SiO₂ on strained Si₀.₇₅Ge₀.₂₅(110), lattice-matched in-plane to Si, Si dangling bond (backed by three Si, a centre of the Pb family) with Sb in place of the Si near the interface, 0.8 Å into the Si0.75Ge0.25 from interface 2 by DFT (r2SCAN) (remark: one site in one model; shallow levels aren't counted) -> stable charge across the gap of Si0.75Ge0.25 0.00 e